Calculated properties

We ran HISS on Se on Si's site next to Zn on Si's site in diamond cubic Si [Fd-3m] (net spin 1 μB at charge +1 and 0 μB at charge 0) (remark: such values missed their lab check) and found that its lattice relaxation energy in charge state +1, starting from the relaxed structure of charge state 0 is 0.15 eV, its Huang-Rhys parameter for charge state +1, from the relaxed geometry of charge state 0 is 5.8, its effective phonon energy at charge +1, +1/0 configuration coordinate is 25 meV, its lattice relaxation energy in charge state 0, starting from the relaxed structure of charge state +1 is 0.19 eV, its Huang-Rhys parameter for charge state 0, from the relaxed geometry of charge state +1 is 6.4 and its effective phonon energy at charge 0, +1/0 configuration coordinate is 30 meV.
When the second activated complex formed when an aqueous HF2⁻ ion cleaves the zirconium–oxygen bond of the ZrO2 model compound Zr(OH)3-OZr(OH)3 (4 further explicit waters, etchant at 1 mol/L, a path on which the metal first binds the new group; at this point: Zr-F forms and Zr-O breaks) is calculated with ωB97M-V/SMD//B3LYP-D4, the Wiberg bond index (WBI) for the Zr-O bond to the departing group is 0.44, the intrinsic atomic orbital partial charge on the central zirconium atom is 1.75 e, the IAO atomic charge on the departing O atom is -0.85 e and the forming-bond Zr–F Wiberg index is 0.09.
When manganese replacing silicon in zinc-blende Si0.5Ge0.5 (an ordered alloy, charge -1, spin 2, about Cs symmetry, nucleus: Ge with 3 Si at 2.37 to 2.38 Å and 1 Mn at 2.46 Å, 2.46 Å from the atom with the most spin) is calculated with PBEsol on HSE06 geometries (remark: may be spin-contaminated; the isotropic part lacks core polarization), the a_iso(⁷³Ge) is 4.79 MHz and the b(⁷³Ge) (hyperfine tensor with A∥ = a + 2b) is 0.10 MHz.
When gaseous Hf(SiH3)(NMe2)3⁺ (doublet, cation of: tris(dimethylamido)(silyl)hafnium) is calculated with ωB97X-D3(BJ), the Hirshfeld charge on Hf is 0.74 e, the q_Hirshfeld(SiH3) is 0.13 e, the least positive Hirshfeld partial charge on a dimethylamido (NMe2) ligand is 0.01 e, the highest Hirshfeld charge on an NMe2 ligand is 0.13 e, the Hirshfeld Nα − Nβ for the Hf atom is 0.33 and the Hirshfeld spin population on the SiH₃ ligand is 0.43.
When the reaction OH(surface) + HBr(g) → Br(surface) + H2O(g) on hydroxylated rutile SnO2(110), with 4.7 terminal OH and 4.7 bridging OH per nm², after replacing 9.3 OH per nm² by Br (1.29 nm² cell) is calculated with RPBE//r2SCAN+rVV10 (remark: not checked against measurements; sensitive to the slab's thickness), the average reaction energy from zero to this coverage is 0.27 eV and the mean energy of reaction for raising the coverage from 7.0 per nm² to this value is 1.04 eV.
We ran PBE0-D3(BJ) on r2SCAN+rVV10 geometries on one Ne atom in amorphous TiSi2O6 (at one cell's lowest site, centred 3.12 Å from the nearest atom of the undisturbed glass, closest contact Ne to O 3.12 Å) (remark: not checked against measurements; a learned potential made the glass) and found that its energy of solution from the gas phase (negative if energetically favourable) is -0.10 eV.
When carbon at an interstitial site in Co (cobalt) [P63/mmc, no. 194] (ferromagnetic host, most favorable position, carbon adjacent to 6 cobalt atoms, with diamond as the carbon source) is calculated with PBEsol on rescaled RPBE geometries (remark: the same calculation in RPBE missed its lab check on heats of solution), the E_sol (no ZPE) is 0.66 eV.
We ran RPBE on a 2-atom Al cluster on the bare RuO2(110) surface (unreacted adsorbed state) (remark: the same calculation in r2SCAN+rVV10 missed its lab check; rests on an intact structure that is metastable against reacting with the surface; the slab's magnetism may be an artefact; the heaped form may be barely stable, or a saddle) and found that its energy of the heaped or upright form relative to the flat-lying form is 2.75 eV.
We ran LAK on r2SCAN geometries on an O atom (bonded to 3 Ga; 3.21 Å from the defect) at an O vacancy (charge +2; the missing O was bonded to 1 In and 2 Ga; nearest metals Ga at 2.4 Å, In at 2.5 Å, Ga at 2.5 Å, In at 3.1 Å and Ga at 3.6 Å) in a-In-Ga-O (cation ratio In:Ga = 1:2) (remark: such values missed their lab check; a learned potential made the glass; includes a lasting rearrangement of the glass) and found that its oxygen-17 quadrupolar coupling C_Q is 4.83 MHz.
When the transition state in the aqueous cleavage of the Ge-H bond of Ge(SiH3)3-H (a cluster model of SiGe) by acid hydrolysis with H3O⁺ (3 further explicit waters, etchant at 1 mol/L, direct path with no adduct; at this point: Ge-O forms, Ge-H breaks and H transfer) is calculated with ωB97M-V/SMD//B3LYP-D4, the Wiberg bond index (WBI) for the Ge-H bond to the departing group is 0.36, the intrinsic atomic orbital partial charge on the central germanium atom is 0.10 e, the IAO atomic charge on the departing H atom is -0.13 e and the forming-bond Ge–O Wiberg index is 0.22.
When a free-standing (-111) film of 6 cation layers cut from monoclinic (P21/c) ZrO2 (bare, doped with 1 Y for Zr and 1 interstitial H per 44 Å² cell, dopants in the middle layers) is calculated with r2SCAN+rVV10 (remark: not checked against measurements), the layer-resolved mean bond-vector change on doping, cation layer 1 from either surface, face-averaged is 0.02 Å, the layer-resolved mean bond-vector change on doping, cation layer 2 from either surface, face-averaged is 0.04 Å and the layer-resolved mean bond-vector change on doping, cation layer 3 from either surface, face-averaged is 0.09 Å.
We ran RPBE//rev-vdW-DF2 on the reaction ZrF4* + SiI3* → ZrF3* + SiFI3* on Si-terminated ZrSi2(021) (axes c < a < b) (remark: this method puts whole depositions too far uphill) and found that its ΔrE for separately adsorbed species is 0.26 eV.
We ran r2SCAN on an O atom (bonded to 2 In and 2 Zn at 1.93 to 2.16 Å) in amorphous indium gallium zinc oxide with an atomic ratio of In:Ga:Zn = 3:1:1 (pristine, quenched model 8) (remark: such values missed their lab check; a learned potential made the glass) and found that its oxygen-17 quadrupolar coupling C_Q is 2.26 MHz and its ηQ is 0.82.
When GaN in the flat-layer P6_3/mmc-type hexagonal structure (planarity imposed), 16.7% of cation sites occupied by Cr (fully relaxed, single Ga40Cr8N48 SQS) is calculated with LDA (remark: not checked against measurements), the a is 3.315 Å and the unit-cell edge c is 4.495 Å.
When titanium at an interstitial site in c-boron arsenide (defect charge +1, spin magnetic moment 3 μB) is calculated with PBEsol, the d(Ti–B) for the 4 closest B atoms is 2.15 Å, the longitudinal force constant ΦL(Ti–B) for the 4 B atoms nearest to Ti is 7.2 eV/Å², the d(Ti–As) for the 6 closest As atoms is 2.53 Å and the longitudinal force constant ΦL(Ti–As) for the 6 As atoms nearest to Ti is 7.3 eV/Å².
When gaseous Fe(OH)2 (name: dihydroxoiron) is calculated with binary-encounter-Bethe (BEB) theory on Hartree-Fock orbitals with an ωB97M-V threshold (remark: not checked against measurements), the Maxwellian electron-impact ionization rate coefficient at Te = 2 eV is 8.5e-17 m³/s, the Maxwellian electron-impact ionization rate coefficient at Te = 3 eV is 8.5e-16 m³/s, the Maxwellian electron-impact ionization rate coefficient at Te = 5 eV is 6.5e-15 m³/s and the Maxwellian electron-impact ionization rate coefficient at Te = 10 eV is 3.8e-14 m³/s.